added chlorine atom in amorphous Ti35Al15N50, mean over cells, most stable site half filled in equilibrium with ideal Cl2 gas; r2SCAN meta-GGA (remark: not checked against measurements; the glass itself settled at a site, which makes this unsure; a cell of the glass isn't fully settled; a most stable site has a host atom moved to another place, and a lower one may have been missed; a site's energy may be too low, if the glass itself settled; a learned potential made the glass); log10 of the gas pressure in bar (25 °C) -52.2; log10 of the gas pressure in bar (100 °C) -39.8; log10 of the gas pressure in bar (400 °C) -18.0
hydroxylated anatase TiO2(001), with 4.7 terminal OH per nm², surface Ti atom (bonded to 6 O; 1.5 Å below the adsorbate-free surface's top heavy atom) beside intact adsorbed SiH2Cl2, coverage 0.78 per nm²; r2SCAN ΔSCF on r2SCAN+rVV10 geometries (remark: its lab check passed, but had no case like this; the real surface's full reconstruction is left out; partly dissociated, with a bond stretched by over 18%; less sure for a transition metal in a compound); core-level Ti 2p3/2 binding-energy shift (relative to the substrate's own line) -0.15 eV; initial-state part of the Ti 2p3/2 shift (relative to the substrate's own line) -0.40 eV; final-state (screening) part of the Ti 2p3/2 shift (relative to the substrate's own line) 0.25 eV
amorphous In-Ga-Zn-O (In:Ga:Zn = 1:4:1), Ga atom (bonded to 6 O; 3.44 Å from the defect) at interstitial H (charge -1; as H on metal; nearest metals Ga at 1.6 Å, Zn at 1.8 Å, Ga at 2.8 Å, Ga at 2.9 Å and Ga at 3.0 Å); LAK on r2SCAN geometries (remark: such values missed their lab check; a learned potential made the glass; usually not the lowest form at this charge); quadrupole coupling C_Q of ⁷¹Ga 19.1 MHz
elementary step CH3CCHCCH2* → CH2CCHC* + CH3* on CoSi2(110) with mixed Co/Si termination; harmonic transition-state theory on optB88-vdW//rev-vdW-DF2 (remark: the same calculation in rev-vdW-DF2 missed its lab check on barriers); log10 of the forward rate constant in s⁻¹ (200 °C) -4.2; log10 of the forward rate constant in s⁻¹ (300 °C) -1.2; log10 of the forward rate constant in s⁻¹ (400 °C) 1.0; log10 of the backward rate constant in s⁻¹ (300 °C, per site at unit coverages) 5.0
orthorhombic Sb2Se3, Pd replacing Sb, on the 4c site with 5 Se neighbours at a mean 2.84 Å; DD-RSH-CAM (remark: less sure for a partly filled d or f shell; a charge may not be stable); transition level above valence band (-1/-3) 1.10 eV; transition level below conduction band (-1/-3) 0.27 eV
(101)-oriented alpha-cristobalite SiO2 with a silanol number of 4.9 OH/nm2 (all single silanols), reaction O-SiH3* + OH → O-SiH2* + H2O (hydrogen abstraction by a radical; following O-H* + SiH3(NiPr2) → O-SiH3* + HNiPr2; the grafted Si is bonded to one O of the surface), 1.63 nm² cell; rev-vdW-DF2//r2SCAN+rVV10 (remark: not checked against measurements); reaction energy (from the separated reactants to the separated products) -1.38 eV; reaction energy (from the separated reactants to the adsorbed products, before desorption) -1.97 eV; desorption energy of the gaseous product 0.59 eV
4H-SiC in P63mc, Si on C's site next to interstitial N, 4H polytype, charge +1, C1 symmetry, local vibrational mode: the 5th highest of 5, in a phonon gap; r2SCAN meta-GGA (remark: its lab check passed, but had no case like this); isotope shift of the harmonic wavenumber (³⁰Si in place of ²⁸Si at the defect's Si) -4.0 cm-1
rutile GeO2 in P42/mnm, Pd on Ge's site, charge -1, spin 1/2, about C2h symmetry, nucleus: Ge with 6 O at 1.87 to 1.92 Å, 3.42 Å from the atom with the most spin, mean of 2 alike; DD-PBE0 on HSE06 geometries; quadrupole coupling eQVzz/h of ⁷³Ge 13.4 MHz; net spin on the atom (in its Voronoi cell) 0.001 electrons
Ti(0001) with 0.8 I per nm² on its terrace, etch step *Ti + *I → TiI(g) (the Ti is an adatom, and takes I from the terrace), 1.19 nm² cell; rev-vdW-DF2//r2SCAN+rVV10 (remark: not checked against measurements; its electronic state is in doubt; r2SCAN+rVV10's magnetism here may be an artefact); reaction energy (to the adsorbed products, before desorption) -0.10 eV
a-Ga-Zn-O (cation ratio Ga:Zn = 5:1), Ga atom (bonded to 4 O at 1.80 to 1.89 Å) (the highest in coupling of 3 such), defect-free, quenched sample 5; r2SCAN meta-GGA (remark: such values missed their lab check; a learned potential made the glass); quadrupole coupling C_Q of ⁷¹Ga -13.8 MHz; field-gradient asymmetry η 0.86
reaction Si3H8* → SiH3SiH2* + SiH3* on Si-terminated C54-TiSi2(111) precovered with 3.7 N(CH3)2 per nm², 1.36 nm² cell; optB88-vdW//rev-vdW-DF2 (remark: the same calculation in rev-vdW-DF2 missed its lab check on clean surfaces' barriers; the layer rearranges into a higher form than its reference, and a lower one may exist; a lower path, on which other bonds change too, may exist; any barrier to entering the layer is left out); energy of the transition state relative to the gas-phase reactant 0.78 eV
Mn at the Sc site in the (111)-oriented Al3Sc/TiN coincidence-lattice interface with N-terminated TiN, one solute atom per 0.87 nm², matched at 1:4 surface cells, rotated by 0°, TiN strained by -3.4% and -3.4%; r2SCAN meta-GGA (remark: not checked against measurements; an idealized interface, with no sites tried inside the TiN; the conductor would break within itself first); free-surface segregation energy from a substitutional site in bulk Al3Sc (negative if bound) (solute on the Al3Sc fracture surface) -0.55 eV
bare Si0.5Ge0.5(100) slab with surface dimers buckled in a p(2 × 2) pattern, Cl atom (in BCl2; bonded to B; one of 2 alike) of reacted BCl3 (split into BCl2 (on Ge) and Cl (on Si)), coverage 0.82 per nm²; PBEsol ΔSCF on r2SCAN+rVV10 geometries (remark: its lab check passed, but had no case like this; one random arrangement of the alloy; other products may be lower); core-level Cl 2p3/2 binding energy (from the vacuum level of the adsorbate-free surface, calibrated to one measured line) 204.91 eV
thermal ALD of Rh on Rh(211) using sequential Rh(acac)(cod), O3 and H2 pulses, doses: 10 Pa for 2 s then 100 Pa for 10 s then 100 Pa for 10 s, with 5 s purges, acac: acetylacetonate, cod: 1,5-cyclooctadiene; a mean-field microkinetic model on r2SCAN+rVV10//rev-vdW-DF2 (worse than guessing on published processes) (remark: this model missed its lab check; every site acts as a step edge in the model; the precursor already loosens a ligand as it lands; the model has no sink for the precursor's carbon, so any that stays limits growth; saturation is unsure, as dense layers rebuild the surface; the slab's lower magnetic state isn't used; no growth of Rh; that may be false, as this functional puts deposition too far uphill); net Rh growth per cycle (100 °C) 0.00 atoms/nm²
the reaction Ni(iPr-amd)2* → Ni(CH3CH(CH3)NC(CH2)NCH(CH3)CH3)(iPr-amd)* + H* on Ni/Si-terminated NiSi(111) precovered with 1.3 N(CH3)2 per nm², 1.54 nm² cell, iPr-amd: N,N'-diisopropylacetamidinate; rev-vdW-DF2; C-H distance in the transition state (breaking bond) 1.76 Å; magnitude of the transition state's imaginary frequency (rigid slab) 803 cm-1; net Bader charge on the adsorbate in the transition state -2.10 e; zero-point correction to the forward barrier -0.17 eV
amorphous In-Ga-Zn-O (In:Ga:Zn = 1:2:1), Ga atom (bonded to 4 O; to 5 O without the defect; 2.38 Å from the defect) at interstitial H (charge +1; as a hydroxyl; nearest metals Zn at 2.4 Å, Ga at 2.4 Å, In at 2.6 Å, In at 2.6 Å and In at 2.7 Å); r2SCAN meta-GGA (remark: not checked against measurements; a learned potential made the glass; without the cell's charged background, about 0.2 eV higher per unit of positive charge; with the core hole its sign may differ); initial-state Ga 1s binding-energy shift (relative to its element's mean in the defect-free film) 0.12 eV; initial-state Ga 1s binding-energy shift (relative to the same atom without the defect) 0.30 eV
Ag in Fm-3m, Li solute; optB86b-vdW on r2SCAN geometries (remark: the same calculation in r2SCAN missed its lab check on differences between solutes); equilibrium activation energy of diffusion by vacancies, from its most stable site 1.56 eV
Si(CH3)2(N(C(CH3)(NCH3))(CH3))* -> Si(CH3)(N(C(CH3)(NCH3))(CH3))* + CH3* on Co(0001); rev-vdW-DF2 (remark: not checked against measurements); reaction energy (each species adsorbed separately) -0.02 eV
pristine (001) facet of m-HfO2, surface Hf atom (bonded to 5 O, and to Cl of the adsorbate; 0.7 Å below the adsorbate-free surface's top heavy atom) beside reacted TaCl5 (split into Cl4Ta (on Hf and O) and Cl (on Hf)), coverage 0.95 per nm²; r2SCAN ΔSCF on r2SCAN+rVV10 geometries (remark: its lab check passed, but had no case like this; the surface is metastable, as it has a lower form; its calibration, in a metal, may not carry over; other products may be lower; less sure for a transition metal in a compound); core-level Hf 4f7/2 binding energy (from the vacuum level of the adsorbate-free surface, calibrated to one measured line) 22.31 eV
diamond-cubic Ge in Fd-3m, Bi on Ge's site next to C on Ge's site, at the measured lattice, charge 0, spin 1/2, about C3v symmetry, nucleus: C with 3 Ge at 2.03 to 2.04 Å and 1 Bi at 2.56 Å, part of the defect and with the most spin; DD-PBE0 on HSE06 geometries; isotropic ¹³C hyperfine coupling a 141 MHz; axial ¹³C hyperfine coupling b (A∥ = a + 2b) 25.1 MHz; net spin on the atom (in its Voronoi cell) 0.289 electrons
α-Al2O3 in R-3c, Cl on O's site next to Zn on Al's site, charge +1, spin 1/2, about C1 symmetry, nucleus: Zn with 3 O at 1.84 to 1.90 Å and 1 Cl at 2.41 Å, part of the defect, 2.77 Å from the atom with the most spin; HSE06 hybrid DFT; quadrupole coupling eQVzz/h of ⁶⁷Zn 53.7 MHz; field-gradient asymmetry η 0.25; net spin on the atom (in its Voronoi cell) 0.003 electrons; net s spin on the atom (in its PAW sphere) -0.001 electrons; net p spin on the atom (in its PAW sphere) -0.001 electrons; net d spin on the atom (in its PAW sphere) 0.005 electrons
Pt(NH2)F5···NH3 precursor complex on the gas-phase protolysis pathway to Pt(NH2)2F4 + HF, triplet; ωB97M-V//ωB97X-D3(BJ) (remark: not checked against measurements; strong spin-orbit coupling is left out); enthalpy at 298 K relative to the separated reactants -130.8 kJ/mol
Cp adsorbed on Si-terminated NiSi2(111) precovered with 7.8 O per nm², 1.15 nm² cell; rev-vdW-DF2 (remark: this method missed its lab check on clean surfaces; the layer has a lower arrangement that the search missed; the search may have missed a lower arrangement of the layer; may include a further rebuilding of the surface); formation energy (against CH4(g) and H2(g)) 5.10 eV; change in adsorption energy from the clean surface (positive if weaker) -0.08 eV
P in-diffusion at Si-terminated NbSi2(10-12), 1.0 P atoms/nm², from its most stable site on the surface to that up to 2.15 Å deep; rev-vdW-DF2 + harmonic transition-state theory (remark: not checked against measurements; the saddle leads to a state with a displaced host atom); log10 of the rate constant in s⁻¹ (200 °C) -25.4; log10 of the rate constant in s⁻¹ (300 °C) -18.7; log10 of the rate constant in s⁻¹ (400 °C) -14.1
F_O in amorphous In-Zn oxide (In:Zn = 5:1), at an O site originally bonded to In at 2.08 Å, In at 2.13 Å, In at 2.17 Å, In at 2.27 Å; r2SCAN meta-GGA (remark: a learned potential made the glass; not checked against measurements; one site in one model; includes a lasting rearrangement of the glass); Fermi level, counted upwards from the conduction band minimum, at which the ion takes two electrons and parts into a neutral O vacancy and a distant ion (charge +1) 1.07 eV
a-Ga-Zn-O (cation ratio Ga:Zn = 2:1), O atom (of a hydroxyl; neighbours Ga at 1.84 Å (which has 4 O), Zn at 1.89 Å (4 O); H at 0.987 Å; 0.99 Å from the defect) at interstitial H (charge +1; as a hydroxyl; nearest metals Zn at 2.4 Å, Ga at 2.5 Å, Ga at 2.8 Å, Ga at 2.8 Å and Ga at 2.9 Å); r2SCAN with a full core hole (remark: such values missed their lab check; a learned potential made the glass; includes a lasting rearrangement of the glass); shift of the onset of the O K-edge absorption (relative to the same atom without the defect) 1.61 eV; shift of the centroid of the O K-edge absorption (relative to the same atom without the defect) 1.10 eV
NaCl-type GaN with 12.5% Zn and 12.5% Ge substitution on the cation sublattice, stress-free, one quasi-random Ga36Zn6Ge6N48 cell; HSE06 on r2SCAN+rVV10 geometries (remark: this method missed its lab check); calculated band gap (counting any defect levels) 1.35 eV
amorphous InGaZnO4 with 6.9 OH per nm², band of the O-H stretch of OH bonded to Ga (one mode per cell) at the reacting site after the step O-SiH2(NHtBu)* + H2O → O-SiH2(OH)* + tBuNH2 (earlier: SiH2(NHtBu)2 binds at O-H and loses NHtBu as tBuNH2), 1.2 nm² cell; rev-vdW-DF2 (remark: not checked against measurements; one small patch, and a learned potential made the glass; the product may have lower forms); infrared intensity (per cell, field normal to the surface) 1.9 km/mol
one extra Ag atom in organosilicate glass (SiCOH) with a 1:1 methyl:Si ratio, charge -1, Fermi level at mid-gap, mean over cells' lowest sites; r2SCAN meta-GGA (remark: not checked against measurements; the glass is a bond-switching model); solution energy (against bulk Ag) 3.82 eV; solution energy (against a free Ag atom) 0.95 eV
β-Si3N4(0001) with 6.0 OH/nm² and 6.0 NH/nm², band of the antisymmetric Hf-N stretch of N bonded to two C and Hf (mixed with the rock of CH3 bonded to N; symmetric N-C stretch of CH3 bonded to N; 2 modes per cell) at the reacting site after the step O-H* + Hf(NMe2)4 → O-Hf(NMe2)3* + HNMe2, 1.5 nm² cell; DFT (PBEsol) (remark: not checked against measurements; the product may have lower forms; rough, from few k-points); infrared intensity (per cell, summed over both in-plane directions) 73 km/mol
gas-phase protolysis Rh(CH2CHCHCH2)Cp + HBr → Rh(CH2CHCHCH2)Br + CpH; ωB97X-D3(BJ); activation entropy at 298 K and 1 bar (from separated reactants, singlet path) -150.7 J/(mol K); zero-point contribution to the activation enthalpy (from separated reactants, singlet path) 5.6 kJ/mol
otherwise hydrogen-terminated diamond(110), reaction H(g) + SiH2Cl* → SiH2* + HCl(g) (abstraction by a radical) at a surface C atom, a neighbouring C bears H, 1.07 nm² cell; r2SCAN+rVV10 (remark: this method missed its lab check on barriers); activation barrier (from the adsorbed state) 0.36 eV; transition-state energy (relative to the separated reactants) 0.26 eV; reverse barrier (from the adsorbed products) 0.48 eV; overall barrier (largest rise from any state to a later one, desorption included) 0.36 eV